First-principles data

hafnium zirconium tin oxide (Hf2ZrSnO8) [Pmmm]; LDA (remark: doubtful: it includes the strain energy of another functional's geometry); energy of mixing from HfSnO4 and HfZrO4 in the Pmmm structure: 2.660 meV/atom